Relaxed structures from a DFT study of Si2H6 adsorbed on Mo(321) precovered with 5.4 I per nm²

They can include metastable forms and reference structures, such as a clean host or a free molecule. Learned potentials proposed many of the starting structures, and made any amorphous part.

A slab (H6I6Mo66Si2), relaxed in rev-vdW-DF2 with the first 30 atoms held:
80
Lattice="9.9571 0 0 -1.9914 11.1768 0 0 0 27.5" pbc="T T F"
Mo 0 0 6
Mo 7.966 1.863 6
Mo 5.974 3.726 6
Mo 3.983 5.588 6
Mo 1.991 7.451 6
Mo 0 9.314 6
Mo 2.987 0.532 6.841
Mo 0.996 2.395 6.841
Mo 8.961 4.258 6.841
Mo 6.97 6.121 6.841
Mo 4.978 7.983 6.841
Mo 2.987 9.846 6.841
Mo 5.974 1.065 7.683
Mo 3.983 2.927 7.683
Mo 1.991 4.79 7.683
Mo 0 6.653 7.683
Mo 7.966 8.516 7.683
Mo 5.974 10.379 7.683
Mo 8.961 1.597 8.525
Mo 6.97 3.46 8.525
Mo 4.978 5.322 8.525
Mo 2.987 7.185 8.525
Mo 0.996 9.048 8.525
Mo -0.996 10.911 8.525
Mo 3.983 0.266 9.366
Mo 1.991 2.129 9.366
Mo 0 3.992 9.366
Mo 7.966 5.854 9.366
Mo 5.974 7.717 9.366
Mo 3.983 9.58 9.366
Mo 6.975 0.804 10.223
Mo 4.991 2.663 10.199
Mo 3.01 4.513 10.232
Mo 1.013 6.382 10.24
Mo -0.973 8.249 10.21
Mo 6.972 10.117 10.187
Mo 8.008 3.196 11.036
Mo 4.008 6.907 11.035
Mo 2.025 8.778 11.049
Mo 0.028 10.635 11.029
Mo 0.05 1.317 11.064
Mo 6.004 5.043 11.055
Mo 4.989 0.017 11.879
Mo 3.01 1.829 11.916
Mo 1.012 3.703 11.928
Mo -0.976 5.582 11.89
Mo 6.974 7.445 11.856
Mo 5.01 9.303 11.892
Mo 7.964 0.508 12.721
Mo 6 2.385 12.73
Mo 3.989 4.225 12.738
Mo 7.927 9.828 12.691
Mo 2.005 6.085 12.769
Mo 0.04 7.955 12.777
Mo 0.983 1 13.547
Mo 9.014 2.973 13.493
Mo 6.99 4.79 13.467
Mo 5.025 6.679 13.488
Mo 3.047 8.519 13.493
Mo 1.01 10.354 13.562
Mo 2.024 3.419 14.321
Mo 7.993 7.152 14.324
Mo 3.999 10.919 14.269
Mo -0.009 5.389 14.361
Mo 6.02 9.086 14.352
Mo 4.005 1.68 14.492
H 2.503 0.524 14.771
Si -1.008 9.493 14.951
H 2.863 8.003 15.287
I 6.232 3.064 15.526
H -0.922 6.387 15.662
Si 1.704 9.08 15.694
I -0.021 1.988 15.971
I 5.835 6.849 16.185
I 1.913 5.271 16.408
H 0.823 8.095 16.402
H -1.024 9.862 16.412
I 5.37 10.577 16.653
H 2.363 9.834 16.804
I 3.504 1.554 17.206

A slab (H6I6Mo66Si2), relaxed in rev-vdW-DF2 with the first 30 atoms held:
80
Lattice="9.9571 0 0 -1.9914 11.1768 0 0 0 27.5" pbc="T T F"
Mo 0 0 6
Mo 7.966 1.863 6
Mo 5.974 3.726 6
Mo 3.983 5.588 6
Mo 1.991 7.451 6
Mo 0 9.314 6
Mo 2.987 0.532 6.841
Mo 0.996 2.395 6.841
Mo 8.961 4.258 6.841
Mo 6.97 6.121 6.841
Mo 4.978 7.983 6.841
Mo 2.987 9.846 6.841
Mo 5.974 1.065 7.683
Mo 3.983 2.927 7.683
Mo 1.991 4.79 7.683
Mo 0 6.653 7.683
Mo 7.966 8.516 7.683
Mo 5.974 10.379 7.683
Mo 8.961 1.597 8.525
Mo 6.97 3.46 8.525
Mo 4.978 5.322 8.525
Mo 2.987 7.185 8.525
Mo 0.996 9.048 8.525
Mo -0.996 10.911 8.525
Mo 3.983 0.266 9.366
Mo 1.991 2.129 9.366
Mo 0 3.992 9.366
Mo 7.966 5.854 9.366
Mo 5.974 7.717 9.366
Mo 3.983 9.58 9.366
Mo 7.003 0.794 10.22
Mo 4.99 2.654 10.207
Mo 3.003 4.526 10.232
Mo 1.014 6.383 10.216
Mo -0.987 8.254 10.2
Mo 6.99 10.109 10.216
Mo 8.001 3.169 11.05
Mo 4.022 6.906 11.022
Mo 2.038 8.753 11.046
Mo 0.056 1.309 11.064
Mo 6.009 5.037 11.072
Mo 0.043 10.629 11.072
Mo 3.004 1.867 11.924
Mo 1.005 3.712 11.867
Mo 8.957 5.571 11.869
Mo 7.002 7.464 11.895
Mo 5.009 9.295 11.89
Mo 2.988 11.156 11.897
Mo 7.987 0.478 12.718
Mo 5.948 2.362 12.744
Mo 3.992 4.226 12.738
Mo 0.072 7.935 12.696
Mo 2.026 6.045 12.772
Mo 8.013 9.793 12.754
Mo 0.997 1.106 13.518
Mo 8.935 2.886 13.464
Mo 6.991 4.824 13.478
Mo 4.982 6.653 13.508
Mo 2.987 8.452 13.45
Mo 1.092 10.45 13.501
Mo -0.052 5.306 14.246
Mo 8.013 7.174 14.339
Mo 3.965 10.899 14.287
Mo 3.94 1.686 14.36
Mo 1.894 3.402 14.379
Mo 5.875 9.069 14.406
H 4.475 6.185 15.208
I 1.124 7.539 15.445
I 7.068 2.08 15.454
I -1.84 10.344 15.587
Si 6.048 6.502 15.818
H 4.934 9.877 15.82
H 7.708 6.82 16.114
I 1.995 10.921 16.4
I 3.699 3.501 16.517
I 0.088 3.902 16.64
H 6.015 5.393 16.832
Si 5.222 8.494 16.851
H 3.819 8.271 17.316
H 6.016 9.081 17.979

A slab (H6I6Mo66Si2), relaxed in rev-vdW-DF2 with the first 30 atoms held:
80
Lattice="9.9571 0 0 -1.9914 11.1768 0 0 0 27.5" pbc="T T F"
Mo 0 0 6
Mo 7.966 1.863 6
Mo 5.974 3.726 6
Mo 3.983 5.588 6
Mo 1.991 7.451 6
Mo 0 9.314 6
Mo 2.987 0.532 6.841
Mo 0.996 2.395 6.841
Mo 8.961 4.258 6.841
Mo 6.97 6.121 6.841
Mo 4.978 7.983 6.841
Mo 2.987 9.846 6.841
Mo 5.974 1.065 7.683
Mo 3.983 2.927 7.683
Mo 1.991 4.79 7.683
Mo 0 6.653 7.683
Mo 7.966 8.516 7.683
Mo 5.974 10.379 7.683
Mo 8.961 1.597 8.525
Mo 6.97 3.46 8.525
Mo 4.978 5.322 8.525
Mo 2.987 7.185 8.525
Mo 0.996 9.048 8.525
Mo -0.996 10.911 8.525
Mo 3.983 0.266 9.366
Mo 1.991 2.129 9.366
Mo 0 3.992 9.366
Mo 7.966 5.854 9.366
Mo 5.974 7.717 9.366
Mo 3.983 9.58 9.366
Mo 6.976 0.801 10.22
Mo 5.003 2.657 10.223
Mo 3.01 4.513 10.23
Mo 1.016 6.382 10.193
Mo -0.96 8.242 10.207
Mo 6.969 10.107 10.194
Mo 6.008 5.033 11.047
Mo 0.039 10.632 10.997
Mo 0.032 1.315 11.056
Mo 8.006 3.176 11.067
Mo 4.026 6.904 11.076
Mo 2.05 8.766 11.077
Mo 2.98 1.834 11.929
Mo 0.995 3.737 11.897
Mo -0.964 5.564 11.868
Mo 6.977 7.421 11.875
Mo 5.018 9.309 11.932
Mo 3.021 11.17 11.903
Mo 3.977 4.204 12.737
Mo 2.019 6.085 12.736
Mo 0.049 7.917 12.697
Mo 8.008 9.808 12.671
Mo 8.003 0.507 12.768
Mo 5.972 2.352 12.77
Mo 6.959 4.761 13.444
Mo 0.977 1.105 13.453
Mo 8.993 2.956 13.5
Mo 5.106 6.656 13.498
Mo 0.937 10.312 13.527
Mo 3.009 8.485 13.622
Mo 1.968 3.524 14.316
Mo 8.028 7.121 14.299
Mo 6.137 9.155 14.331
Mo 3.839 10.889 14.347
Mo 3.902 1.638 14.413
Mo -0.098 5.295 14.389
H 2.363 0.481 14.665
H 4.311 9.096 14.95
Si -0.962 9.413 14.994
I 8.197 0.555 15.644
I 5.737 3.388 15.561
I 2.332 6.29 15.591
H -0.886 7.853 15.644
Si 1.956 9.815 15.665
H 3.133 10.925 16.087
I 6.082 7.205 16.384
H -1.136 10.009 16.365
I 2.429 2.229 16.809
I 9.154 4.387 16.862
H 1.647 9.44 17.08

A slab (H6I6Mo66Si2), relaxed in rev-vdW-DF2 with the first 30 atoms held:
80
Lattice="9.9571 0 0 -1.9914 11.1768 0 0 0 27.5" pbc="T T F"
Mo 0 0 6
Mo 7.966 1.863 6
Mo 5.974 3.726 6
Mo 3.983 5.588 6
Mo 1.991 7.451 6
Mo 0 9.314 6
Mo 2.987 0.532 6.841
Mo 0.996 2.395 6.841
Mo 8.961 4.258 6.841
Mo 6.97 6.121 6.841
Mo 4.978 7.983 6.841
Mo 2.987 9.846 6.841
Mo 5.974 1.065 7.683
Mo 3.983 2.927 7.683
Mo 1.991 4.79 7.683
Mo 0 6.653 7.683
Mo 7.966 8.516 7.683
Mo 5.974 10.379 7.683
Mo 8.961 1.597 8.525
Mo 6.97 3.46 8.525
Mo 4.978 5.322 8.525
Mo 2.987 7.185 8.525
Mo 0.996 9.048 8.525
Mo -0.996 10.911 8.525
Mo 3.983 0.266 9.366
Mo 1.991 2.129 9.366
Mo 0 3.992 9.366
Mo 7.966 5.854 9.366
Mo 5.974 7.717 9.366
Mo 3.983 9.58 9.366
Mo 6.984 0.802 10.226
Mo 5.002 2.655 10.202
Mo 3.008 4.525 10.214
Mo 1.014 6.377 10.2
Mo -0.968 8.249 10.223
Mo 6.977 10.102 10.207
Mo 4.023 6.921 11.04
Mo 0.039 1.304 11.056
Mo 8.005 3.186 11.056
Mo 6.016 5.024 11.066
Mo 2.036 8.768 11.06
Mo 0.041 10.628 11.053
Mo 4.991 0.002 11.899
Mo 3.013 1.849 11.875
Mo 1.006 3.702 11.915
Mo -0.968 5.582 11.873
Mo 6.979 7.421 11.882
Mo 5.013 9.315 11.921
Mo 7.977 0.482 12.743
Mo 4.01 4.251 12.699
Mo 2.019 6.096 12.749
Mo 0.057 7.95 12.726
Mo 7.951 9.796 12.739
Mo 5.999 2.347 12.755
Mo 1.006 1.051 13.466
Mo 8.982 2.954 13.505
Mo 6.988 4.732 13.517
Mo 5.044 6.651 13.49
Mo 3.04 8.559 13.528
Mo 0.987 10.42 13.527
Mo 7.964 7.104 14.219
Mo 3.921 1.716 14.297
Mo 1.99 3.388 14.27
Mo 0.028 5.385 14.395
Mo 5.934 9.082 14.383
Mo 3.978 10.838 14.389
Si 2.314 6.657 15.186
H 2.589 8.27 15.373
I -1.033 9.409 15.409
H 1.211 4.538 15.549
I 6.124 3.007 15.615
I 0.199 1.944 16.023
H -0.856 5.766 16.055
H 3.2 6.004 16.206
I 5.979 6.818 16.221
I 3.882 0.013 16.489
I 5.525 10.556 16.741
Si 0.479 6.352 16.782
H -0.144 7.503 17.51
H 0.948 5.377 17.814

A slab (H6I6Mo66Si2), relaxed in rev-vdW-DF2 with the first 30 atoms held:
80
Lattice="9.9571 0 0 -1.9914 11.1768 0 0 0 27.5" pbc="T T F"
Mo 0 0 6
Mo 7.966 1.863 6
Mo 5.974 3.726 6
Mo 3.983 5.588 6
Mo 1.991 7.451 6
Mo 0 9.314 6
Mo 2.987 0.532 6.841
Mo 0.996 2.395 6.841
Mo 8.961 4.258 6.841
Mo 6.97 6.121 6.841
Mo 4.978 7.983 6.841
Mo 2.987 9.846 6.841
Mo 5.974 1.065 7.683
Mo 3.983 2.927 7.683
Mo 1.991 4.79 7.683
Mo 0 6.653 7.683
Mo 7.966 8.516 7.683
Mo 5.974 10.379 7.683
Mo 8.961 1.597 8.525
Mo 6.97 3.46 8.525
Mo 4.978 5.322 8.525
Mo 2.987 7.185 8.525
Mo 0.996 9.048 8.525
Mo -0.996 10.911 8.525
Mo 3.983 0.266 9.366
Mo 1.991 2.129 9.366
Mo 0 3.992 9.366
Mo 7.966 5.854 9.366
Mo 5.974 7.717 9.366
Mo 3.983 9.58 9.366
Mo 6.987 0.804 10.213
Mo 4.995 2.664 10.22
Mo 3.004 4.53 10.212
Mo 1.012 6.39 10.22
Mo -0.979 8.255 10.211
Mo 6.986 10.116 10.221
Mo 0.04 1.313 11.068
Mo 8.01 3.18 11.066
Mo 6.014 5.038 11.066
Mo 4.027 6.906 11.068
Mo 2.031 8.764 11.068
Mo 0.043 10.632 11.066
Mo 3.011 1.869 11.842
Mo -0.971 5.593 11.84
Mo 5.002 9.318 11.843
Mo 1.024 3.708 11.914
Mo 6.998 7.433 11.915
Mo 3.015 11.158 11.915
Mo 5.966 2.33 12.736
Mo 1.984 6.057 12.737
Mo 7.957 9.783 12.735
Mo 7.981 0.478 12.769
Mo 3.998 4.203 12.766
Mo 0.013 7.93 12.766
Mo 1.007 1.058 13.498
Mo 8.949 3.051 13.495
Mo 6.985 4.781 13.493
Mo 4.965 6.776 13.498
Mo 2.997 8.507 13.499
Mo 0.98 10.505 13.493
Mo 3.96 1.611 14.329
Mo 2.046 3.363 14.299
Mo -0.023 5.335 14.327
Mo 8.02 7.086 14.298
Mo 5.95 9.061 14.329
Mo 4.035 10.81 14.3
I 8.957 1.079 15.513
I 4.986 4.785 15.502
I 0.974 8.533 15.499
I 5.058 0.707 16.725
I 1.081 4.45 16.723
I 7.084 8.185 16.72
H 3.572 7.456 17.201
Si 3.554 7.365 18.691
H 3.972 4.2 18.909
H 6.071 5.408 18.982
H 2.131 7.356 19.152
H 4.225 8.579 19.251
Si 4.648 5.425 19.436
H 4.623 5.372 20.929

A slab (H6I6Mo66Si2), relaxed in rev-vdW-DF2 with the first 30 atoms held:
80
Lattice="9.9571 0 0 -1.9914 11.1768 0 0 0 27.5" pbc="T T F"
Mo 0 0 6
Mo 7.966 1.863 6
Mo 5.974 3.726 6
Mo 3.983 5.588 6
Mo 1.991 7.451 6
Mo 0 9.314 6
Mo 2.987 0.532 6.841
Mo 0.996 2.395 6.841
Mo 8.961 4.258 6.841
Mo 6.97 6.121 6.841
Mo 4.978 7.983 6.841
Mo 2.987 9.846 6.841
Mo 5.974 1.065 7.683
Mo 3.983 2.927 7.683
Mo 1.991 4.79 7.683
Mo 0 6.653 7.683
Mo 7.966 8.516 7.683
Mo 5.974 10.379 7.683
Mo 8.961 1.597 8.525
Mo 6.97 3.46 8.525
Mo 4.978 5.322 8.525
Mo 2.987 7.185 8.525
Mo 0.996 9.048 8.525
Mo -0.996 10.911 8.525
Mo 3.983 0.266 9.366
Mo 1.991 2.129 9.366
Mo 0 3.992 9.366
Mo 7.966 5.854 9.366
Mo 5.974 7.717 9.366
Mo 3.983 9.58 9.366
Mo 6.982 0.791 10.207
Mo 4.994 2.663 10.232
Mo 3.005 4.521 10.216
Mo 1.004 6.391 10.2
Mo -0.976 8.246 10.216
Mo 7.003 10.108 10.221
Mo 0.036 1.306 11.049
Mo 6.013 5.043 11.023
Mo 4.03 6.891 11.046
Mo 8.001 3.174 11.073
Mo 2.034 8.767 11.073
Mo 0.056 10.623 11.063
Mo 4.995 0.004 11.924
Mo 2.997 1.849 11.867
Mo 0.992 3.707 11.869
Mo -0.964 5.6 11.895
Mo 7 7.432 11.892
Mo 4.98 9.293 11.897
Mo 7.94 0.499 12.743
Mo 5.983 2.363 12.738
Mo 2.063 6.072 12.697
Mo 7.987 9.792 12.719
Mo 4.017 4.181 12.773
Mo 0.047 7.93 12.755
Mo 4.978 6.59 13.45
Mo 0.969 1.022 13.461
Mo 8.983 2.961 13.478
Mo 6.973 4.789 13.508
Mo 3.082 8.587 13.5
Mo 0.996 10.42 13.518
Mo 1.941 3.442 14.247
Mo 0.048 5.31 14.337
Mo 5.957 9.038 14.287
Mo 3.883 1.538 14.379
Mo 7.867 7.207 14.409
Mo 3.94 10.999 14.359
H 6.465 4.323 15.208
I 3.113 5.679 15.445
I 9.064 0.22 15.453
I 0.15 8.487 15.589
Si 8.039 4.643 15.815
H 6.926 8.012 15.827
H -0.257 4.954 16.112
I 3.989 9.061 16.404
I 5.693 1.64 16.513
I 2.083 2.044 16.645
H 8 3.551 16.848
Si 7.209 6.636 16.852
H 5.807 6.401 17.315
H 7.998 7.219 17.985

A slab (H6I6Mo66Si2), relaxed in rev-vdW-DF2 with the first 30 atoms held:
80
Lattice="9.9571 0 0 -1.9914 11.1768 0 0 0 30" pbc="T T F"
Mo 0 0 6
Mo 7.966 1.863 6
Mo 5.974 3.726 6
Mo 3.983 5.588 6
Mo 1.991 7.451 6
Mo 0 9.314 6
Mo 2.987 0.532 6.841
Mo 0.996 2.395 6.841
Mo 8.961 4.258 6.841
Mo 6.97 6.121 6.841
Mo 4.978 7.983 6.841
Mo 2.987 9.846 6.841
Mo 5.974 1.065 7.683
Mo 3.983 2.927 7.683
Mo 1.991 4.79 7.683
Mo 0 6.653 7.683
Mo 7.966 8.516 7.683
Mo 5.974 10.379 7.683
Mo 8.961 1.597 8.525
Mo 6.97 3.46 8.525
Mo 4.978 5.322 8.525
Mo 2.987 7.185 8.525
Mo 0.996 9.048 8.525
Mo -0.996 10.911 8.525
Mo 3.983 0.266 9.366
Mo 1.991 2.129 9.366
Mo 0 3.992 9.366
Mo 7.966 5.854 9.366
Mo 5.974 7.717 9.366
Mo 3.983 9.58 9.366
Mo 6.988 0.804 10.212
Mo 4.995 2.664 10.221
Mo 3.005 4.53 10.212
Mo 1.012 6.39 10.22
Mo -0.978 8.255 10.212
Mo 6.987 10.115 10.221
Mo 0.04 1.312 11.068
Mo 8.01 3.178 11.067
Mo 6.014 5.037 11.068
Mo 4.027 6.904 11.067
Mo 2.032 8.763 11.068
Mo 0.044 10.63 11.067
Mo 3.011 1.866 11.842
Mo -0.972 5.593 11.842
Mo 5.003 9.318 11.841
Mo 1.026 3.705 11.915
Mo 7 7.431 11.915
Mo 3.018 11.156 11.915
Mo 5.967 2.33 12.737
Mo 1.985 6.056 12.736
Mo 7.959 9.781 12.736
Mo 7.982 0.476 12.77
Mo 3.999 4.201 12.77
Mo 0.016 7.927 12.769
Mo 1.008 1.056 13.498
Mo 8.948 3.051 13.498
Mo 6.983 4.781 13.497
Mo 4.966 6.779 13.499
Mo 3 8.507 13.497
Mo 0.983 10.503 13.497
Mo 3.963 1.601 14.328
Mo 2.045 3.36 14.297
Mo -0.021 5.328 14.327
Mo 8.02 7.088 14.298
Mo 5.954 9.054 14.328
Mo 4.037 10.812 14.298
I 8.959 1.082 15.513
I 4.979 4.81 15.512
I 0.994 8.533 15.51
I 5.073 0.72 16.724
I 1.087 4.442 16.721
I 7.063 8.175 16.726
H 8.461 0.639 19.339
H 5.153 9.8 19.612
Si 5.615 11.047 20.295
H 6.409 0.698 20.63
H 8.02 9.702 21.891
Si 6.82 10.52 22.237
H 9.266 0.589 22.922
H 5.968 9.74 23.182

A slab (I6Mo66), relaxed in rev-vdW-DF2 with the first 30 atoms held:
72
Lattice="9.9571 0 0 -1.9914 11.1768 0 0 0 27.5" pbc="T T F"
Mo 0 0 6
Mo 7.966 1.863 6
Mo 5.974 3.726 6
Mo 3.983 5.588 6
Mo 1.991 7.451 6
Mo 0 9.314 6
Mo 2.987 0.532 6.841
Mo 0.996 2.395 6.841
Mo 8.961 4.258 6.841
Mo 6.97 6.121 6.841
Mo 4.978 7.983 6.841
Mo 2.987 9.846 6.841
Mo 5.974 1.065 7.683
Mo 3.983 2.927 7.683
Mo 1.991 4.79 7.683
Mo 0 6.653 7.683
Mo 7.966 8.516 7.683
Mo 5.974 10.379 7.683
Mo 8.961 1.597 8.525
Mo 6.97 3.46 8.525
Mo 4.978 5.322 8.525
Mo 2.987 7.185 8.525
Mo 0.996 9.048 8.525
Mo -0.996 10.911 8.525
Mo 3.983 0.266 9.366
Mo 1.991 2.129 9.366
Mo 0 3.992 9.366
Mo 7.966 5.854 9.366
Mo 5.974 7.717 9.366
Mo 3.983 9.58 9.366
Mo 6.997 0.799 10.218
Mo 4.99 2.666 10.217
Mo 3.009 4.516 10.215
Mo 1.019 6.388 10.226
Mo -0.979 8.24 10.215
Mo 6.985 10.118 10.204
Mo 2.028 8.758 11.037
Mo 0.049 1.316 11.067
Mo 8.012 3.173 11.052
Mo 6.021 5.048 11.079
Mo 4.022 6.898 11.063
Mo 0.045 10.619 11.066
Mo 3.004 1.868 11.932
Mo 1.032 3.72 11.871
Mo -0.976 5.568 11.92
Mo 6.995 7.457 11.868
Mo 4.995 9.292 11.898
Mo 2.994 11.159 11.886
Mo 7.966 0.473 12.727
Mo 6 2.354 12.731
Mo 2.006 6.097 12.736
Mo 8.008 9.802 12.73
Mo 4.003 4.221 12.777
Mo -0.001 7.926 12.761
Mo 0.95 1.099 13.501
Mo 8.983 2.911 13.485
Mo 7.012 4.862 13.478
Mo 4.979 6.675 13.493
Mo 2.987 8.532 13.511
Mo 1.021 10.379 13.451
Mo 3.942 1.482 14.301
Mo 0.074 5.244 14.296
Mo 7.971 7.204 14.323
Mo 5.958 8.974 14.273
Mo 3.932 11.018 14.277
Mo 1.937 3.536 14.354
I 7.044 2.353 15.509
I 4.099 5.092 15.615
I -1.744 10.241 15.581
I 3.871 9.075 16.284
I 2.54 1.95 16.699
I -0.882 6.199 16.721
